With DD-RSH-CAM, we obtain for a tin-on-yttrium substitution (Sn_Y) in orthorhombic YF3 a nearest-neighbour Sn–F distance, charge state -3 of 2.19 angstrom and a Sn off-site displacement, q = -3 of 0.52 angstrom.